crystal	space group	method	result
HfRh4Zn2Al	P4/mmm	r2SCAN meta-GGA	Im ε_inter at ħω = 3 eV 15; Im ε_inter at ħω = 5 eV 8.2
Cu14ZnAs	Amm2	r2SCAN meta-GGA	As 4p orbital occupancy per atom 4.1; centre of gravity of the occupied As 4p states with respect to the Fermi energy -5.08 eV
Ca2BiSbO6	P2_1/m	HSE06 hybrid DFT	calculated band gap 1.74 eV
Na8GeO6	P6_3cm	r2SCAN meta-GGA	electron effective mass in the ab plane 0.41 m₀; electron effective mass me* along the c direction 0.40 m₀
V2GaN	R-3m	r2SCAN meta-GGA	ωp 3.07 eV; r.m.s. Fermi speed 2.60 ×10⁵ m/s; figure of merit ρ0λ 14.7 ×10⁻¹⁶ Ω m²; ħω_p,min 1.49 eV; ħω_p (max) 3.61 eV; ρ0λ along the best axis 10.8 ×10⁻¹⁶ Ω m²
RhPtCuZn	F-43m	r2SCAN meta-GGA	electronic density of states at the Fermi level N(EF) 0.74 per eV per atom
Ba2Mg12Ga7	P-3	r2SCAN meta-GGA	average volume per atom 23.3 Å³/atom
RbNiPdF6	C2	r2SCAN+U	hole eff. mass (a direction) 7.2 m₀